First-principles data

HSE06 gives a Cu<sub>7</sub>Al<sub>6</sub>(10-11) slab (R-3m) (4.1 Å film) a theoretical energy gap of 0.0 eV.
r²SCAN gives a neutral titanium vacancy in SrLaTi<sub>2</sub>O<sub>6</sub> (I-42m) (40-atom cell, from the pure elements) a defect formation energy of 4.0 eV.
PBEsol predicts that an In<sub>3</sub>Ga<sub>2</sub>Sn<sub>2</sub>(100) slab (C2/m) (5.1 Å film) has a DOS within ~0.2 eV of E<sub>F</sub> of 0.524 states/eV per atom.
PET-OMat-S (machine-learned potential) gives Ba2MgAu6Al (R-3m) an elastic tensor component C<sub>44</sub> of 9.24 GPa, a ν<sub>H</sub> of 0.388, an aggregate compressional wave velocity V<sub>P</sub> of 2.688 km s⁻¹, a polycrystalline transverse sound velocity of 1.150 km s⁻¹ and an elastic Debye temperature θ<sub>D</sub> of 130.9 K.
r2SCAN+rVV10 predicts that a CaMg<sub>5</sub>Cu<sub>2</sub>(010) slab (Immm) (8.2 Å film) (remark: doubtful) has a DOS within ~0.2 eV of E<sub>F</sub> of 0.535 states/eV per atom.
r2SCAN+rVV10 gives a thallium substitutional on aluminum (next to 2 Al and 10 Pt) in Pt<sub>5</sub>Al<sub>3</sub> (Pbam) (1 in 12) an energy of substitution of 2.7 eV.
HSE06 predicts that an iridium substitutional on copper in triclinic cupric tungstate (P-1) (1 in 4) (remark: not the ground state) has a DOS within ~0.4 eV of E<sub>F</sub> of 0.015 states/eV per atom, a total magnetic moment per cell of 2 μ_B and a largest single-site spin moment (m<sub>max</sub>) of 0.794 μ_B.
LAK predicts that a MgBe<sub>2</sub>S<sub>3</sub>(010) slab (Cc) (16.4 Å film) has an E<sub>vac</sub> − E<sub>VBM</sub> of 6.5 eV.
PET-OMAD-S (machine-learned potential) predicts that a neutral magnesium vacancy (next to 2 La, 8 Mg and 2 Zn) in Mg<sub>4</sub>LaZn (Pmma) (24-atom cell, from the pure elements) has a defect formation energy of 0.9 eV.
r²SCAN predicts that a neutral Ga vacancy in Mg2Ir2Ga (P4/mbm) (40-atom cell, from the pure elements) (remark: doubtful) has a defect formation energy of 4.0 eV.
r²SCAN predicts that a substitutional antimony impurity in α-titanium (P6<sub>3</sub>/mmc) (1 in 36) has a DOS within ~0.4 eV of E<sub>F</sub> of 1.151 states/eV per atom.
LDA gives Cd<sub>2</sub>Hg<sub>3</sub>SeTe<sub>4</sub> (C2) (remark: doubtful: it includes the strain energy of another functional's geometry) a formation energy per atom of -0.2 eV atom⁻¹.
RS-DDH gives a neutral oxygen vacancy in YSO (Cmce) (36-atom cell) a theoretical largest spacing between adjacent energy levels near the Fermi level of 1.435 eV and a theoretical electronic gap between occupied and empty levels of 1.435 eV.
EAM (force field) predicts that Ta3W2Al6 (Cmmm) (remark: doubtful: it relaxed to a cell whose proportions differ from the given one's by over 8%) has a volume of 18 Å3/atom.
r²SCAN gives a phosphorus substitutional on oxygen (next to 1 Ru) in K2NiF4-type SRO214 (1 in 20) a cell length a of 3.873 Å, a lattice constant c of 13.09 Å, an average distance from the dopant site to its nearest neighbor of 2.230 Å and a change in cell volume per atom of 3.431 %.
r2SCAN+D3(BJ) predicts that a neutral native tantalum interstitial in Zr<sub>2</sub>TaSe<sub>5</sub>Te (P1) (36-atom cell, from the pure elements) has a defect formation energy of 0.5 eV.
LDA predicts that a neutral gold vacancy in Ba<sub>2</sub>AuO<sub>2</sub>Cl (R-3m) (42-atom cell) (remark: doubtful: the moment doesn't fit the electron count, so bands are partly filled on this k-mesh) has a theoretical largest spacing between adjacent energy levels near the Fermi level of 2.375 eV and a theoretical electronic gap between occupied and empty levels of 0.000 eV.
r2SCAN+SOC predicts that a MoSi2-type Ti<sub>2</sub>Pd(101) slab (11.8 Å film) has a DOS within ~0.2 eV of E<sub>F</sub> of 0.927 states/eV per atom.
PBEsol gives a slab model of the (101) surface of Ta<sub>3</sub>WMn<sub>2</sub> (about 12 Å thick ({310} on the underlying cubic axes), with Cr for the outermost Mn) a mean NN distance of 2.616 Å, an out-of-plane distance between the outermost atoms of 10.57 Å and a nearest-neighbour distance from a substitution site to the rest of the slab of 2.589 Å.
HSE06 gives a neutral Pd vacancy (site 2 of 5) in ScPd14Zn (P4/mmm) (32-atom cell, from the pure elements) (remark: doubtful: it includes the strain energy of another functional's geometry) a defect formation energy of 1.1 eV.
rev-vdW-DF2 predicts that Ag<sub>5</sub>Al<sub>7</sub> (Cmmm) has a DOS within ~0.4 eV of E<sub>F</sub> of 0.312 states/eV per atom.
HISS gives the (001) surface of Au3CuIn (Pmmn) (15.6 Å film) a DOS within ~0.2 eV of E<sub>F</sub> of 0.334 states/eV per atom.
PBEsol predicts that a neutral fluorine interstitial defect in SrRuIrO<sub>6</sub> (P312) (27-atom cell) (remark: doubtful: the moment doesn't fit the electron count, so bands are partly filled on this k-mesh) has a theoretical electronic gap between occupied and empty levels of 0.000 eV.
LDA gives a neutral Sn interstitial in K2SnSe3 (P-1) (36-atom cell, from the pure elements) (remark: doubtful: it includes the strain energy of another functional's geometry) a defect formation energy of 0.3 eV.